Computed values

We ran scalar-relativistic ωB97M-V on the P–Mo pair (neutral atoms, isolated) (lowest-lying state found, unrestricted orbitals) (remark: unlike r2SCAN's) and found that its excess of α over β electrons at an interatomic distance of 0.2 Å is 1.

When a Ga atom (bonded to 5 O; 2.83 Å from the defect) at interstitial H (charge -1; as a hydroxyl; nearest metals In at 2.3 Å, Ga at 2.5 Å, In at 2.5 Å, Ga at 2.8 Å and Zn at 3.0 Å) in a-InGaZnO4 obtained at a quenching rate of 3 K ps⁻¹ is calculated with DFT (r2SCAN) (remark: such values missed their lab check; a learned potential made the glass; metals trap two of the electrons, and in HSE06 such forms are almost never as stable as charge +1), the ⁷¹Ga QCC (C_Q) is 26.4 MHz and the EFG asymmetry parameter η is 0.79.

We ran transition-state theory on rev-vdW-DF2//r2SCAN+rVV10 on the reaction Cl* + H* → HCl(g) (recombinative desorption) at an atom of a step's edge and the lower terrace's nearest (Si-Cl and C-H) on otherwise H-covered 4H-SiC(000-1) with bilayer steps (2.62 nm² cell) (remark: r2SCAN+rVV10 missed its lab check on barriers; the products lie above the transition state; the saddle may be that of another motion) and found that its common logarithm of the reaction rate constant over the barrier (s⁻¹) at T = 1100 °C is 1.0, its common logarithm of the reaction rate constant over the barrier (s⁻¹) at T = 1350 °C is 3.2 and its common logarithm of the reaction rate constant over the barrier (s⁻¹) at T = 1600 °C is 4.9.

When the reaction O-H* + Ru(acac)2(CO)2 → O-Ru(acac)(CO)2* + Hacac (Ru(acac)2(CO)2 = bis(acetylacetonato)dicarbonylruthenium) at a full inhibitor layer of acetic acid (bound by AcOH + OH* → C2H3O2* + H2O; 3.4 per nm²) on a-SiO2 with an OH site density of 4.1 sites/nm² (lateral cell area: 1.45 nm²) is calculated with HSE06-D3(BJ)//r2SCAN+rVV10 (remark: not checked against measurements; from a constrained structure, not a true saddle; one patch of a glass that a learned potential made; other bonds change too; the slab has a lower form), the transition-state energy relative to the separated reactants is 1.39 eV and the E_TS(inhibited) − E_TS(uninhibited), each at its best site is 1.79 eV.

When an O vacancy in amorphous In-Ga-Zn oxide (In:Ga:Zn = 3:2:1) (174-atom sample no. 5) is calculated with HSE06 (relaxed in HSE06) + transition-state theory with r2SCAN prefactors (remark: a learned potential made the glass; not checked against measurements), the log10 diffusion coefficient (cm²/s) of the defect with charge +2 at T = 100 °C is -19.3, the log10 diffusion coefficient (cm²/s) of the defect with charge +2 at T = 200 °C is -15.5, the log10 diffusion coefficient (cm²/s) of the defect with charge +2 at T = 300 °C is -13.0 and the log10 diffusion coefficient (cm²/s) of the defect with charge +2 at T = 400 °C is -11.2.

We ran ωB97M-V without VV10//ωB97X-D3(BJ) on gaseous GeF3(OH) (name: trifluoro(hydroxy)germane) and found that its magnitude of the dipole moment is 2.22 D.

When an O vacancy near the o-HfO2(100)/a-SiO2 interface (0.3 Å into the orthorhombic HfO2 from interface 1, total charge +1, reaction: H in the O vacancy → the vacancy + H on a nearby anion) is calculated with HISS (remark: one path at one site in one model; not checked against measurements), the E_TS − E_IS is 1.44 eV, the reverse barrier is 0.87 eV and the reaction energy is 0.57 eV.

When adsorbed CH3C(O)CHCHCHCH on Ru(0001) is calculated with RPBE//rev-vdW-DF2 (remark: the same calculation in rev-vdW-DF2 missed its lab check), the formation energy (gas-phase references: CH4, H2O, H2) is 7.03 eV.